DFT results

hydroxylated monoclinic HfO2(-111), with 2.3 terminal OH and 2.3 bridging OH per nm², Cl atom (in Cl3Zr; bonded to Zr, and to Hf of the surface; Cl-Zr 2.53 Å, Cl-surface Hf 2.69 Å) of the adsorbed product of the step O-H* + ZrCl4 → O-ZrCl3* + HCl, coverage 0.76 per nm²; r2SCAN+rVV10 (remark: the product may have lower forms); height above the adsorbate-free surface's top heavy atom: 1.0 Å
amorphous SiO2 bearing 4.1 OH groups per square nanometer, I atom (bonded to Hf; I-Hf 2.69 Å; one of 2 alike) of intact adsorbed HfI4, coverage 0.69 per nm²; r2SCAN+rVV10 (remark: one small patch, and a learned potential made the glass; the surface is metastable, as it has a lower form); height above the adsorbate-free surface's top heavy atom: 1.8 Å
clean (0001) surface of ruthenium, O atom (in C3NiO3; bonded to C; O-C 1.17 Å; one of 2 alike) of the adsorbed product of the step Ni(CO)4 → Ni(CO)3* + CO*, coverage 0.99 per nm²; r2SCAN+rVV10 (remark: the product may have lower forms); height above the adsorbate-free surface's top heavy atom: 3.1 Å
Cl-terminated Si(100)-(2×1) (one Cl per dimer atom), F atom (bonded to Hf; F-Hf 1.88 Å; one of 3 alike) of intact adsorbed HfF4, coverage 0.85 per nm²; r2SCAN+rVV10 (remark: at best metastable, as a reacted form is lower); height above the adsorbate-free surface's top heavy atom: 2.5 Å
clean C54 TiSi2(001) surface, C atom (bonded to 3 F and C; C-F 1.34 to 1.35 Å, C-C 1.52 Å) of intact adsorbed hexafluoroacetylacetone (enol), coverage 0.64 per nm²; r2SCAN+rVV10 (remark: the thin slab distorts; the surface is metastable, as it has a lower form); height above the adsorbate-free surface's top heavy atom: 3.8 Å
Ir(111) with a quarter monolayer of O adsorbed at fcc hollows in a (2×2) pattern, N atom (bonded to 2 C and Zr; N-C 1.37 to 1.45 Å, N-Zr 2.15 Å; one of 2 alike) of intact adsorbed ZrCp(NMe2)3, coverage 0.98 per nm²; r2SCAN+rVV10; height above the adsorbate-free surface's top heavy atom: 2.1 Å
RuAl(110) (clean surface), Ta atom (in C8H24N4Ta; bonded to 4 N, and to 2 Ru and 2 Al of the surface) of reacted Ta(NMe2)5 (split into C8H24N4Ta (on Al and Ru), C2H5N (on Al and Ru) and H (on Ru)), coverage 1.00 per nm²; r2SCAN+rVV10 (remark: other products may be lower); height above the adsorbate-free surface's top heavy atom: 2.5 Å
hydroxylated α-Al2O3(0001), with 15.3 bridging OH per nm², C atom (in C10H14IrO4; bonded to O and 2 C; C-O 1.28 Å, C-C 1.40 to 1.50 Å; one of 2 alike) of the adsorbed product of the step O-H* + Ir(acac)3 → O-Ir(acac)2* + Hacac, coverage 0.73 per nm²; r2SCAN+rVV10 (remark: the product may have lower forms); height above the adsorbate-free surface's top heavy atom: 3.0 Å